According to r2SCAN+rVV10 on r2SCAN geometries, cleavage along the (210) plane of magnesium oxide (MgO) in Fm-3m (stepped cleavage surface, 4.20 Å × 9.38 Å surface cell) (remark: not checked against measurements) has a relaxed cleavage energy (sum over both faces, most stable structure found in r2SCAN) of 3.66 J m-2.
At the r2SCAN+rVV10 on r2SCAN geometries level, cleavage through a sheet of P on Mo sites in the (100) plane of Mo in Im-3m (2.52 P per nm² or 1 per 4 primitive cells of the plane, neutral cell, cut between atomic planes 1.58 Å apart) (remark: not checked against measurements; r2SCAN probably overstates the clean faces' magnetism) shows a relaxed cleavage energy (sum over both faces) of 6.57 J m-2.
According to r²SCAN, cleavage along the (001) plane of niobium arsenide (NbAs) in I4_1md (isostructural with NbAs, split between atomic planes initially 1.97 Å apart, exposing Nb on one face and As on the opposite face) (remark: not checked against measurements; r2SCAN probably overstates the clean faces' magnetism; the clean faces are a reconstruction, which may need heat to form) has a relaxed work of separation W_sep in the 1×1 surface cell (both surfaces combined) of 2.32 J m-2.
At the PBEsol on rescaled r2SCAN geometries level, cleavage along the (0001) plane of Al3Ir in P6_3/mmc (Na3As structure type, stepped cleavage, lateral supercell 8.53 by 8.53 Å with 60° between its edges) (remark: not checked against measurements; may depend on the slab's thickness) shows a relaxed cleavage energy (sum over both faces, most stable structure found in r2SCAN) of 2.87 J m-2.